Crystal; Space group; System; Method; Remark; Surface energy per unit area [J/m²]
TaW₂MoP₄; P6̄m2; (112̄0) slab, t_film = 8.1 Å; r2SCAN+SOC; doubtful: it includes the strain energy of another functional's geometry; 2.57